Simulation summary

| formula | space group | theory | resistivity at room temperature with current parallel to a [μΩ cm] | resistivity ρc at room temperature [μΩ cm] |
|---|---|---|---|---|
| MgPd6Bi | P4/mmm | PBEsol + spin-orbit coupling | 24 | 28 |